C₆H₄N₂Se [P2₁/c, monoclinic], under 6 GPa pressure / SOGGA11 (remark: doubtful) / harmonic average of the effective mass of holes over crystal directions: 4.013 m_0